tetragonal HgCd2BeS4 (I-42m, no. 121) by r2SCAN → formation energy -0.73 eV per atom
monoclinic W5Mn2 (C2/m, no. 12) by MACE-MPA-0 (machine-learned potential) → formation energy 0.11 eV per atom
tetragonal Pt7Ti (I4/mmm, no. 139) by PBEsol → formation energy -0.48 eV per atom
CoCu6 (R-3m) by r2SCAN (remark: doubtful: it includes the strain energy of another functional's geometry) → formation energy 0.04 eV per atom
orthorhombic Hg3SnS4 (Pmm2, no. 25) by PBEsol → formation energy -0.15 eV per atom
hexagonal GaNbZrC (P-6m2, no. 187), P-6m2 site ordering, fraction of unlike pairs = 0% by PET-OMat-S (machine-learned potential) → formation energy -0.65 eV per atom
tetragonal Ni4Pt3Mn (P4/mmm, no. 123) by r2SCAN (remark: not the ground state; doubtful) → formation energy -0.16 eV per atom
VCu3 (P63/mmc) by BLYP (remark: doubtful: it includes the strain energy of another functional's geometry) → formation energy 0.18 eV per atom
cubic Ni3Ge (Fm-3m, no. 225) by LDA → formation energy -0.27 eV per atom; vs experiment: Ni3Ge (Pm-3m): formation enthalpy -117 kJ/mol
rhombohedral Fe3VTa2 (R-3m, no. 166) by r2SCAN (remark: doubtful) → formation energy -0.11 eV per atom
NbMo2S3Se3 (P3m1) by r2SCAN (remark: doubtful: it includes the strain energy of another functional's geometry) → formation energy -0.91 eV per atom
cubic PbAlNb6 (Pm-3, no. 200) by PET-MAD-S 1.6 (machine-learned potential) → formation energy -0.11 eV per atom
orthorhombic CuNi2Zr3 (Cmmm, no. 65) by r2SCAN → formation energy -0.26 eV per atom
tetragonal CuCoLa2Mg (P4/mmm, no. 123) by AM05 → formation energy 0.18 eV per atom
cubic MoNi (Pm-3m, no. 221) by HSE06 (remark: doubtful: it includes the strain energy of another functional's geometry) → formation energy 0.44 eV per atom
orthorhombic AlIn4As3Sb2 (Imm2, no. 44) by HSE06 → formation energy -0.31 eV per atom
monoclinic CdSr2O2I2 (C2/m, no. 12) by r2SCAN-L (remark: doubtful: it includes the strain energy of another functional's geometry) → formation energy -2.11 eV per atom
tetragonal ZnAuRhTa (I-4m2, no. 119) by LDA (remark: doubtful: it includes the strain energy of another functional's geometry) → formation energy -0.24 eV per atom
orthorhombic Fe2Sc7Te2 (Imm2, no. 44) by optPBE-vdW (remark: doubtful: it includes the strain energy of another functional's geometry) → formation energy -0.51 eV per atom
hexagonal GaSe (P6_3/mmc, no. 194) by PBEsol+D3(BJ) → formation energy -0.30 eV per atom; vs experiment: GaSe (phase not stated): formation enthalpy -161.2 kJ/mol, or -0.8354 eV/atom
monoclinic Y2Sr2O2S3 (C2/m, no. 12) by r2SCAN → formation energy -2.89 eV per atom
Re2Pt2Se5Te3 (P3m1) by rVV10 → formation energy -0.04 eV per atom
Tl2Te5 (C2/m) by PBEsol → formation energy -0.08 eV per atom
monoclinic wolframite-type WCuO4 by PBEsol (remark: not the ground state) → formation energy -1.61 eV per atom; vs experiment: WCuO4 (P-1): formation enthalpy -1105 kJ/mol (298 K)
trigonal Al3Ag5 (P3m1, no. 156) by HSE06 → formation energy -0.02 eV per atom
orthorhombic V2CSn (Ama2, no. 40) by r2SCAN → formation energy 0.55 eV per atom
monoclinic Ca2N2S (C2/c, no. 15) by LDA → formation energy -1.58 eV per atom
Ba2IrRhSb2F2 (P-4m2) by r2SCAN → formation energy -2.03 eV per atom
tetragonal TiCu2MgTe4 (I-4, no. 82) by MACE-MPA-0 (machine-learned potential) → formation energy -0.42 eV per atom
In3Ga2Sb4As (I-4m2) by PET-OMat-S (machine-learned potential) → formation energy -0.13 eV per atom
rhombohedral GaZn3Y4 (R-3m, no. 166) by PBEsol → formation energy -0.44 eV per atom
monoclinic Ti6ZrC2N5 (Cm, no. 8) by r2SCAN → formation energy -1.72 eV per atom